Calculated properties

* Sr₂Cu₃GaSn₄ intermetallic (P4̄m2), 119Sn Mössbauer resonance: r2SCAN mean isomer shift against CaSnO3 or SnO2 1.93 mm/s
* La₂Y₃Sn₄ intermetallic (P2₁/c), 119Sn Mössbauer resonance: r2SCAN mean isomer shift against CaSnO3 or SnO2 1.85 mm/s
* Li4Ni3Ti3Sn2O16 (P1), 119Sn Mössbauer spectrum: r2SCAN mean isomer shift against CaSnO3 or SnO2 0.20 mm/s
* BaPdSn6 (P4/mmm), 119Sn Mössbauer spectrum: r2SCAN mean isomer shift against CaSnO3 or SnO2 2.57 mm/s
* In3Ga2Sn4 (C2/c), 119Sn Mössbauer spectrum: r2SCAN mean isomer shift against CaSnO3 or SnO2 2.47 mm/s
* La₂ScNiRh₂Sn₃ (Amm2), 119Sn Mössbauer resonance: r2SCAN mean isomer shift against CaSnO3 or SnO2 1.79 mm/s
* YPtSn₂ intermetallic (P4/nmm), 119Sn Mössbauer resonance: r2SCAN mean isomer shift against CaSnO3 or SnO2 1.92 mm/s
* Y₂Rh₄Sn₃ intermetallic (Cmce), 119Sn Mössbauer resonance: r2SCAN mean isomer shift against CaSnO3 or SnO2 1.53 mm/s
* SrCaSn₆ intermetallic (R3̄m), 119Sn Mössbauer resonance: r2SCAN mean isomer shift against CaSnO3 or SnO2 2.52 mm/s
* Y₃CoSn₃ intermetallic (C2/m), 119Sn Mössbauer resonance: r2SCAN mean isomer shift against CaSnO3 or SnO2 1.82 mm/s
* La₆Ni₃Sn₁₄ intermetallic (Pmm2), 119Sn Mössbauer resonance: r2SCAN mean isomer shift against CaSnO3 or SnO2 2.14 mm/s
* La₃Tl₂Sn₅ intermetallic (Cmmm), 119Sn Mössbauer resonance: r2SCAN mean isomer shift against CaSnO3 or SnO2 2.32 mm/s
* Hf2CoSn2 (C2/m), 119Sn Mössbauer spectrum: r2SCAN mean isomer shift against CaSnO3 or SnO2 1.63 mm/s
* Mg2In3Sn4 (C2/m), 119Sn Mössbauer spectrum: r2SCAN mean isomer shift against CaSnO3 or SnO2 2.42 mm/s
* SrCa₂Sn₄ intermetallic (C2/c), 119Sn Mössbauer resonance: r2SCAN mean isomer shift against CaSnO3 or SnO2 2.14 mm/s
* strontium calcium tin oxide SrCa₃Sn₄O₁₂ (Pm), 119Sn Mössbauer resonance: r2SCAN mean isomer shift against CaSnO3 or SnO2 0.07 mm/s